GFN1-xTB (tight binding) gives rhombohedral SnSi4C5 in R3m a calculated direct gap Eg,dir of 2.607 eV.